1. polar orthorhombic (Pca21) Hf₀.₇₅Zr₀.₂₅O₂ with Mg on 6.25% of the cation sites and compensating vacancies on 3.12% of the O sites, stress-free, one quasi-random Hf23Zr7Mg2O62 cell, lowest unconstrained path found for polarization reversal in 32 formula units: r2SCAN+rVV10 (remark: not checked against measurements) switching barrier Eb 33.6 meV per formula unit
2. near-interfacial V_O defect with one N atom added, a-Al₂O₃ on a-In₃GaZn₂O₈, 2.6 Å into the amorphous In3GaZn2O8 from interface 1: HISS (remark: one site in one model; a metastable level in HSE06; the glass itself may hold the carrier; the defect moves or rebonds away from this site; includes a wider rearrangement of the stack; the same calculation in HSE06 missed its lab check) (+4/+3) charge transition level above the VBM of amorphous In₃GaZn₂O₈ 2.67 eV, (+3/+2) charge transition level above the VBM of amorphous In₃GaZn₂O₈ 2.86 eV
3. α-Al2O3 in R-3c, N on O's site next to interstitial Cu, charge +1, spin 1/2, about C1 symmetry, nucleus: Cu with 1 N at 1.90 Å, 5 O at 1.96 to 2.05 Å and 2 Al at 2.22 to 2.25 Å, part of the defect and with the most spin: PBEsol on HSE06 geometries (remark: transition-metal guests' couplings missed their lab check; the orbital term is left out, and may be large) ⁶³Cu anisotropic hyperfine constant b (A∥ = a + 2b) 204 MHz
4. bare Al(111) surface, ordered monolayer of the phosphonic acid C8H19O3P (R-PO(OH)2 → RPO3H* + ½ H2, R = octyl), 4.84 molecules per nm², 1 per cell: rev-vdW-DF2 N_gauche in the tails 0 per cell, average number of bonds anchoring the adsorbate to the surface 2 per molecule, average O–Al bond length (molecule–surface) 1.96 angstrom
5. zinc-blende GaAs in F-43m, Rh on Ga's site, net spin 1 μB at charge +1 and 2 μB at charge 0: HSE06 hybrid DFT (remark: the spin is unsure; such values missed their lab check) structural relaxation energy of the q = +1 state from the atomic positions of the q = 0 state 0.14 eV, mean number of phonons emitted (Huang–Rhys factor) on relaxing in charge state +1 from the charge 0 geometry 10, effective phonon frequency ħΩ for charge state +1 in the +1/0 configuration coordinate diagram 13 meV, structural relaxation energy of the q = 0 state from the atomic positions of the q = +1 state 0.15 eV, mean number of phonons emitted (Huang–Rhys factor) on relaxing in charge state 0 from the charge +1 geometry 10, effective phonon frequency ħΩ for charge state 0 in the +1/0 configuration coordinate diagram 13 meV
6. ordered Mg₀.₅Zn₀.₅Se in P-4m2, W-on-Mg substitution, an ordered alloy: DD-RSH-CAM ZPL of the conduction-band-to-defect transition (initial charge state +2) 2.02 eV, lattice reorganization energy λ (e⁻ capture, initial q = +2) 0.47 eV, mean phonon energy ħω for electron capture at q = +2 24 meV, lower bound to the Huang-Rhys S factor for electron capture at a centre in charge state +2 19.6, configuration-coordinate crossing-point barrier for electron capture by the +2 charge state 1.30 eV, emission maximum assuming radiative electron capture by a center of charge +2 1.56 eV
7. gallium zinc oxide (amorphous, 2 Ga per 1 Zn), O atom (neighbours Ga at 1.92 Å (which has 4 O), Ga at 1.98 Å (3 O), Ga at 2.03 Å (5 O), Zn at 2.18 Å (4 O); 2.8 Å from the defect) at interstitial H (charge -1; as H on metal; nearest metals Ga at 1.5 Å, Ga at 3.3 Å, Zn at 3.3 Å, Ga at 3.3 Å and Ga at 3.4 Å): LAK ΔSCF on r2SCAN geometries (remark: not checked against measurements; a learned potential made the glass; usually not the lowest form at this charge; includes a lasting rearrangement of the glass; without the cell's charged background, about 0.2 eV higher per unit of positive charge) EB(O 1s) − ⟨EB(O 1s, defect-free film)⟩ 0.73 eV
8. polar o-phase (Pca21) ZrO₂ (111) film with 5 layers of metal ions and vacuum on both sides, polar axis c, with 4 H2O taken up on each face per 46 Å² cell: one-shot HSE06 on r2SCAN+rVV10 orbitals and geometries (remark: this method missed its lab check; some molecules are loosely bound and turn easily; sensitive to the arrangement of H; the k-mesh can miss a band edge) E_vac − E_VBM(bulk) at the negative polar surface 7.17 eV
9. perovskite cell of 8 CaTiO₃ units with co-substitution of 1 Ca by La and 1 Ti by Sc, one quasi-random cell, stress-free, space group P1, pseudocubic axes a ≤ b ≤ c: DFT-LDA (remark: not checked against measurements; the perovskite cell's tilts and polarity may come from its cation order; functionals disagree on how polar it is; the cell is polar, so this may be a frozen ferroelectric's response; includes local shifts around the defects) ionic polarisation using formal charges 1.5 μC/cm2
10. CoAl in Pm-3m, under a constant hydrostatic pressure of 4 GPa, in tension along [100], other stresses relaxed, stress and strain counted from the hydrostatic state: RPBE (remark: past the first instability in r2SCAN) true tensile stress at 42.5% strain 36.1 GPa, true tensile stress at 45% strain 38.1 GPa, true tensile stress at 47.5% strain 39.7 GPa, true tensile stress at 50% strain 41.2 GPa, true tensile stress at 52.5% strain 42.2 GPa, true tensile stress at 55% strain 43.1 GPa
11. h-BN in P6₃/mmc, C-on-N substitution, net spin 0 μB at charge +1 and 1 μB at charge 0: DD-r2SCAN (remark: such values missed their lab check) vertical emission energy for radiative electron capture at charge state +1 6.05 eV, vertical optical transition energy for electron ionization at q = 0 6.59 eV, photon energy of vertical emission on hole capture at charge 0, if radiative 0.15 eV, vertical hole photoionization energy of the defect in charge state +1 0.68 eV
12. aqueous reaction of water with the SiGe model cluster GeH₂(SiH₃)-SiH₃ that breaks the Ge–Si bond, no further explicit waters, etchant at 1 mol/L, direct path with no adduct: DLPNO-CCSD(T)/CBS//B3LYP-D4 plus ωB97M-V/SMD solvation (remark: this method missed its lab check) Gibbs energy change ΔG for forming the prereaction complex from the separated reactants at 25 °C 10.7 kJ mol⁻¹, activation free energy with respect to the isolated reactants at 25 °C (Ge–Si scission with Ge–O formation and H transfer) 230.1 kJ mol⁻¹, product-complex free energy at 25 °C, referenced to the free reactants 29.3 kJ mol⁻¹